First-principles data

Calculations on the (112̄0) face of hexagonal NiPd in P6̄m2 (5.3 Å slab) with r²SCAN yield a near-Fermi-level density of states (DOS, window half-width ≈ 0.2 eV) of 1.020 states/eV per atom, a spin polarisation near the Fermi level of -70.66 % and a maximum atom-resolved spin moment of 1.068 μ_B.